Calculated properties

When flake-C10 adsorbed on Rh(111) (flake-C10: two fused rings of six bare carbon atoms) is calculated with r2SCAN+rVV10//rev-vdW-DF2 (remark: the same calculation in rev-vdW-DF2 missed its lab check; the slab's lower magnetic state isn't used), the formation energy (against CH4(g) and H2(g)) is 18.99 eV.
We ran DD-RSH-CAM on an In substitutional on Ti in rutile (titania) and found that its distance from the In atom to its nearest neighbour, O (charge +1) is 2.00 Å, its displacement of the In atom from the lattice site (charge +1) is 0.32 Å, its distance from the In atom to its nearest neighbour, O (charge 0) is 2.09 Å, its displacement of the In atom from the lattice site (charge 0) is 0.09 Å, its distance from the In atom to its nearest neighbour, O (charge -1) is 2.11 Å and its displacement of the In atom from the lattice site (charge -1) is 0.01 Å.
We ran rev-vdW-DF2 on HCN/MoSi2(110) (tetragonal phase, Mo/Si-terminated) (remark: this method missed its lab check) and found that its adsorption energy (negative if bound) is -2.23 eV and its formation energy (against CH4(g), NH3(g) and H2(g)) is 0.99 eV.
When the reaction O-H* + Mo(NtBu)2(NMe2)2 → O-Mo(NtBu)2(NMe2)* + HNMe2 (Mo(NtBu)2(NMe2)2 = bis(tert-butylimido)bis(dimethylamido)molybdenum) at a full inhibitor layer of acetylacetone (enol) (bound by Hacac + OH* → C5H7O2* + H2O; 3.6 per nm²), less one molecule per cell, on a-Al2O3 (7.2 OH/nm²) (supercell area of 1.11 nm²) is calculated with optB88-vdW//r2SCAN+rVV10 (remark: not checked against measurements; a lower path may exist; one patch of a glass that a learned potential made; the slab has a lower form), the transition-state energy (relative to the separated reactants) is 0.53 eV and the shift of the transition-state energy by the inhibitor (inhibited less uninhibited surface, each at its best site) is 1.81 eV.
We ran transition-state theory on rev-vdW-DF2//r2SCAN+rVV10 on the reaction OctSH → C8H17S* + H* (by S-H scission, opening one of the surface's Si-N bonds; OctSH = 1-octanethiol) on amorphous Si3N4 with 4.3 NH2 and 4.3 NH per nm² (2.33 nm² cell, gas at 10 Pa) (remark: this method missed its lab check on sticking probabilities; its edge-sharing tetrahedra may be unusually reactive; one patch of a glass that a learned potential made; the slab has a lower form; with estimated vibrations) and found that its log10 of the rate constant of the reaction from the adsorbed state in s⁻¹ (250 °C) is 2.5.
When substitutional Ge on the Au site at the (111) intrinsic stacking fault in gold (No. 225) is calculated with RPBE on rescaled r2SCAN geometries (VASP) (remark: not checked against measurements), the segregation energy (on the site nearest the fault plane, negative if bound) is -0.040 eV.
When the reaction AsH3(g) → AsH2* + H* (dissociative adsorption; AsH2 goes to the Si atom and H to the Ge atom) at neighbouring atoms of two dimers in one row (bare Si and bare Ge) on clean Si(001)-2×1 (2.36 nm² cell) is calculated with transition-state theory on r2SCAN+rVV10 (remark: this method missed its lab check on barriers; a state with two lone dangling bonds may have a lower, spin-polarized form), the log10 of the rate constant of crossing the barrier in s⁻¹ (from the adsorbed state, 400 °C) is 10.2, the log10 of the rate constant of crossing the barrier in s⁻¹ (from the adsorbed state, 600 °C) is 10.7, the log10 of the rate constant of crossing the barrier in s⁻¹ (from the adsorbed state, 800 °C) is 11.0 and the log10 of the rate constant of crossing the barrier in s⁻¹ (from the adsorbed state, 1000 °C) is 11.3.
When V_O+2H near the interface of a-SiO2 on a-InGaZnO4 (model 2) (at a depth of 5.7 Å in amorphous SiO2 from interface 2) is calculated with HISS (remark: one site in one model; not checked against measurements), the binding energy (positive if bound) relative to 2 free H atoms (charge +2 before and after) is 4.45 eV, the binding energy (positive if bound) relative to 2 free H atoms (charge 0 before and after) is 6.76 eV and the binding energy (positive if bound) relative to 2 free H atoms (Fermi level at the CBM of amorphous InGaZnO4) is 6.76 eV.
We ran rev-vdW-DF2 on the fragmentation of adsorbed Al(CH3)2ClF into Al(CH3)ClF and CH3 adspecies on Al-terminated Al3Ta(110) (remark: this method missed its lab check) and found that its activation barrier from the adsorbed reactant is 0.88 eV.
We ran HSE06 (partly with r2SCAN force constants) + T-matrix and Boltzmann transport on a P substitutional on O in zinc(II) oxide (defect conc. 1E20/cm³, zero charge, 1 unpaired e⁻, directional avg.) (remark: the same calculation in r2SCAN missed its lab check; leaves out scattering by the defect's spin or reorientation; the change in the bonds probably reaches beyond the atoms calculated) and found that its reduction of the lattice thermal conductivity at 300 K is 46 % and its added thermal resistivity at 300 K is 16 m K/kW.
We ran ωB97M-V//ωB97X-D3(BJ) on the gas-phase dissociation GeBr2⁺ → GeBr⁺ + Br (remark: not checked against measurements) and found that its dissociation energy at 0 K is 0.96 eV.
When an isolated neutral Fe–Tl atom pair (lowest electronic state identified) is calculated with scalar-relativistic r2SCAN, the highest occupied orbital energy (2.4 Å apart) is -4.26 eV.
When wurtzite AlN alloyed with Sc at 41.7% of the cation sites ((0001) film, +2% biaxial strain, one Al28Sc20N48 SQS) is calculated with HSE06 on r2SCAN+rVV10 geometries (remark: this method missed its lab check), the calculated band gap (counting any defect levels) is 3.66 eV.
When an isolated pair of neutral Ti and La atoms (lowest electronic state found, head-on collision, by centre-of-mass energy) is calculated with scalar-relativistic Hartree-Fock (remark: not checked against measurements), the distance of closest approach (at 3 eV) is 2.137 Å, the distance of closest approach (at 10 eV) is 1.761 Å, the distance of closest approach (at 30 eV) is 1.450 Å, the distance of closest approach (at 100 eV) is 1.134 Å, the distance of closest approach (at 300 eV) is 0.872 Å and the distance of closest approach (at 1000 eV) is 0.613 Å.
When an isolated pair of neutral Ti and Lu atoms (lowest electronic state found, relative to the separate atoms) is calculated with scalar-relativistic LDA (remark: not checked against measurements), the interaction energy (1.3 Å apart) is 28.54 eV, the interaction energy (1.4 Å apart) is 16.81 eV, the interaction energy (1.5 Å apart) is 9.370 eV, the interaction energy (1.6 Å apart) is 4.596 eV, the interaction energy (1.8 Å apart) is 0.052 eV and the interaction energy (2 Å apart) is -1.649 eV.
When a slab model of the orthorhombic Pca21 ZrO2 (011) surface (free-standing, 8 cation layers) (top and bottom surfaces each with 1 adsorbed HCl per 38 Å² cell, polar direction c) is calculated with r2SCAN on r2SCAN+rVV10 geometries (remark: not checked against measurements; includes the effect of the field from its faces' net charge; it may have no barrier to the lower form; rough, as the bare film leaves this phase; only metastable), the energy change from the bare film (per HCl taken up, negative if favorable) is -1.330 eV.
When a surface Si atom (bonded to 3 Si, and to Mg of the adsorbate; 0.1 Å above the adsorbate-free surface's top heavy atom) beside the adsorbed product of the step Si-H* + MgCp2 → Si-Mg(C5H5)* + CpH on H-terminated Si(100)-(2×1) (one H per dimer atom) (at a coverage of 0.85/nm²) is calculated with r2SCAN+rVV10 (remark: the product may have lower forms), the shortest bond length Si-Si is 2.36 Å, the longest bond length Si-Si is 2.42 Å and the bond length Si-Mg (to the adsorbate) is 2.55 Å.
When one Kr atom in PSG with a 1:8 P:Si atomic ratio (modeled as Si32P4O74) (site of lowest insertion energy in one supercell, nearest atom of the unperturbed glass 3.29 Å from its center, tightest contact Kr–O 3.32 Å) is calculated with r2SCAN+rVV10 (remark: not checked against measurements; the glass is a bond-switching model), the solution energy (from the free gas, negative if bound) is -0.32 eV and the zero-point correction to the solution energy is 0.01 eV.
We ran transition-state theory on r2SCAN+rVV10 on MoCl5 adsorbed on a full inhibitor layer of trichloro(propyl)silane (bound by Si(nPr)Cl3 → SiC3H7* + 3 Cl*; 2.0 per nm²) on bare Mo(110) (1.54 nm² cell) (remark: not checked against measurements; the inhibitors move aside, over an unknown barrier; with estimated vibrations) and found that its Arrhenius activation energy of molecular desorption (400 °C) is 2.20 eV, its log10 of the prefactor of molecular desorption in s⁻¹ (400 °C) is 18.1, its log10 of the rate constant of molecular desorption in s⁻¹ (250 °C) is -3.2, its log10 of the rate constant of molecular desorption in s⁻¹ (400 °C) is 1.6 and its log10 of the rate constant of molecular desorption in s⁻¹ (550 °C) is 4.6.
We ran ωB97M-V//PBE0-D3(BJ) on the gas-phase reaction GeH3(OiPr) → GeH3 + OiPr (remark: not checked against measurements) and found that its bond dissociation enthalpy at 298 K is 361.2 kJ/mol, its Gibbs energy of reaction at 298 K and 1 bar is 313 kJ/mol, its Gibbs energy of reaction at 500 K and 1 bar is 279 kJ/mol and its Gibbs energy of reaction at 700 K and 1 bar is 245 kJ/mol.
We ran rev-vdW-DF2 on r2SCAN+rVV10 geometries on one Ta atom on a free-standing h-BN monolayer with a four-atom vacancy (one B atom plus its three nearest neighbors removed) (remark: the same calculation in r2SCAN+rVV10 missed its lab check) and found that its binding energy (at its deepest site, against the free atom, positive if bound) is 4.10 eV, its energy relative to the free atom (at the transition state for passing through) is -4.08 eV, its energy relative to an adatom on the pristine sheet (at its deepest site) is -3.44 eV and its energy relative to an adatom on the pristine sheet (at the transition state for passing through) is -3.42 eV.
We ran HSE06 on r2SCAN geometries on a Zn atom (bonded to 4 O at 1.89 to 2.01 Å) in amorphous indium gallium zinc oxide with an atomic ratio of In:Ga:Zn = 1:2:1 (defect-free, melt-quenched sample 2) (remark: such values missed their lab check; a learned potential made the glass) and found that its quadrupole coupling C_Q of ⁶⁷Zn is 29.3 MHz.
When an O atom (bonded to 1 H at 0.98 Å and 2 Al at 1.78 to 1.87 Å; bonded to the added H; 2.4 Å into the amorphous Al2O3 from the interface) at an O vacancy with added 2 H (charge +4; 1.1 Å into the amorphous Al2O3 from the interface) in a stack of a-Al2O3/a-InGa3Zn2O8 stack is calculated with HSE06 ΔSCF (remark: atoms' shifts narrowly missed their lab check; one small model of the interface; includes a wider rearrangement of the stack; atoms move off their sites; the passivant doesn't stay bonded at the defect), the core-level O 1s binding-energy shift (relative to the same atom without the defect) is 2.97 eV.
When an O atom (bonded to 3 In and 1 Ga; 3.51 Å from the defect) at interstitial H (charge +1; as a hydroxyl; nearest metals Ga at 2.4 Å, In at 2.6 Å, Zn at 2.6 Å, Ga at 2.8 Å and In at 3.1 Å) in amorphous In-Ga-Zn oxide (In:Ga:Zn = 3:2:1) is calculated with r2SCAN (remark: such values missed their lab check; a learned potential made the glass), the quadrupole coupling C_Q of ¹⁷O is -2.91 MHz and the field-gradient asymmetry η is 0.34.
When the Ni interstitial in zinc telluride is calculated with r2SCAN+rVV10 (remark: a lower state may be missing), the unpaired electrons (charge +1) is 1, the unpaired electrons (charge 0) is 0.0 and the local moment on the Ni atom (charge +1, in its PAW sphere) is 0.71 μB.
We ran r2SCAN + transition-state theory on hydrogen interstitial defect in amorphous In-Ga-Zn oxide of metal composition In:Ga:Zn = 1:3:2 (simulation cell of 168 atoms, sample ID 5) (remark: a learned potential made the glass; the activation energy is too high, to judge by measurements) and found that its activation energy of the defect's diffusivity (charge +1, 100 to 400 °C) is 1.42 eV and its log10 of the diffusivity's Arrhenius prefactor in cm²/s (charge +1, 100 to 400 °C) is -1.3.
When the intermediate in the aqueous cleavage of the Si-N bond of Si(NHSiH3)3-NH2 (a cluster model of silicon nitride) by NH2OH (by its O) (3 further explicit waters, etchant at 1 mol/L, associative path; at this point: adduct) is calculated with ωB97M-V/SMD//B3LYP-D4, the Si-N Wiberg bond order (bond to the leaving group) is 0.40, the intrinsic atomic orbital charge on the central Si is 1.69 e, the intrinsic atomic orbital charge on the leaving N is -0.76 e and the Si-O Wiberg bond order (new bond) is 0.51.
When SnO2 (P42/mnm) doped on the Sn site at an atomic ratio Mo/(Mo+Sn) of 6.25% (1.7×10²¹ cm⁻³) (neutral dopants in a periodic supercell, undoped r2SCAN lattice parameters, without SOC) is calculated with r2SCAN (remark: not checked against measurements; dopant states pin the Fermi level, so the carrier count is an estimate), the mean energy of the lowest majority-spin Mo d level in the conduction band (above the valence band edge) is 2.17 eV, the bottom of the lowest majority-spin Mo d level in the conduction band (above the valence band edge) is 2.13 eV, the top of the lowest majority-spin Mo d level in the conduction band (above the valence band edge) is 2.21 eV, the filling of the lowest majority-spin Mo d level in the conduction band is 98 % and the share on Mo of the lowest majority-spin Mo d level in the conduction band is 71 %.
When the gas-phase electron–GeBrI3 collision process yielding the GeI3⁺ fragment ion, a neutral Br atom and 2 free electrons is calculated with B2GP-PLYP-D3(BJ)//ωB97X-D3(BJ) (remark: not checked against measurements), the thermochemical threshold energy at 0 K is 10.45 eV.
We ran PW6B95-D3(BJ)//ωB97X-D3(BJ) on the gas-phase reaction RuO4 + Si(OH)(CH3)(OSiH3)2 → RuO3(OSi(CH3)(OSiH3)2)(OH) (second reactant: a molecular model of a silanol beside a methyl; surface modeled: a low-k organosilicate) (remark: not checked against measurements; a species has a lower, rearranged form) and found that its reaction enthalpy at 298 K is 87.2 kJ/mol.
We ran RPBE on rescaled r2SCAN geometries on a free-standing 1 nm diameter [001] nanowire of TiSi2 (Fddd) (with a the shortest axis and c the longest, 48 atoms per repeat, as Ti16Si32, 300 K, current along the wire) (remark: not checked against measurements; partly reconstructed from the ideal cut; functionals differ widely on its moments; the k-mesh may miscount a channel) and found that its ballistic conductance is 1.77 G₀, its ballistic conductance per cross-sectional area is 0.171 ×10¹⁵ S/m², its ratio to the bulk's ballistic conductance per area is 0.324, its ratio to the bulk's conductivity (at the same constant relaxation time) is 0.0751 and its share of the ballistic conductance in the majority spin channel is 42 %.
We ran HSE06 on r2SCAN geometries on an In atom (neighbours O at 2.15, 2.17, 2.18, 2.21, 2.23 and 2.24 Å; nearest metal Zn at 3.07 Å; 6.02 Å from the defect) at an O vacancy holding one H (charge 0; as H on metal; the missing O was bonded to 2 In, 1 Ga and 1 Zn; nearest metals Ga at 2.1 Å, In at 2.2 Å, Zn at 2.3 Å, In at 2.3 Å and Zn at 3.3 Å) in InGaZnO4 (amorphous) (remark: not checked against measurements; a learned potential made the glass; the structure isn't a minimum in HSE06; it may ionize in a larger cell; this method's Ga and In couplings were 30 to 70% too small in two measured radicals; the isotropic part lacks core polarization; this form is never the stable one in HSE06) and found that its isotropic ¹¹⁵In hyperfine coupling is 80.0 MHz, its principal ¹¹⁵In hyperfine value (smallest in size) is 79.0 MHz, its principal ¹¹⁵In hyperfine value (middle in size) is 79.0 MHz and its principal ¹¹⁵In hyperfine value (largest in size) is 83.0 MHz.